Calculated properties

a-HfO₂ (6.7 OH/nm²), F atom (bonded to C) of intact adsorbed CH2F2, coverage 0.84 per nm²; r2SCAN ΔSCF on r2SCAN+rVV10 geometries (remark: its lab check passed, but had no case like this; one small patch, and a learned potential made the glass); core-level F 1s binding energy (from the vacuum level of the adsorbate-free surface, calibrated to one measured line): 692.62 eV
bare (100)-oriented germanium surface with asymmetric dimers in a primitive (2×2) pattern, F atom (bonded to C; F-C 1.34 Å; one of 2 alike) of intact adsorbed hexafluorobutadiene, coverage 0.78 per nm²; r2SCAN ΔSCF on r2SCAN+rVV10 geometries (remark: its lab check passed, but had no case like this); core-level F 1s binding energy (from the vacuum level of the adsorbate-free surface, calibrated to one measured line): 691.99 eV
hydroxylated (010) face of beta-Ga₂O₃ bearing 5.8 terminal and 5.8 bridging OH groups per square nanometer, F atom (bonded to Mo; F-Mo 1.83 Å; one of 2 alike) of intact adsorbed MoF6, coverage 0.73 per nm²; HSE06 ΔSCF on r2SCAN+rVV10 geometries (remark: its lab check passed, but had no case like this; at best metastable, as a reacted form is lower; a bond of the surface opens; less sure, as electrons probably drifted into a level that the hole pulls down); core-level F 1s binding energy (from the vacuum level of the adsorbate-free surface, calibrated to one measured line): 690.88 eV